| crystal | space group | functional | remark | energy of formation [eV per atom] |
|---|---|---|---|---|
| Fe5Al4Si | P4/mmm, tetragonal | rev-vdW-DF2 | doubtful: it includes the strain energy of another functional's geometry | -0.42 |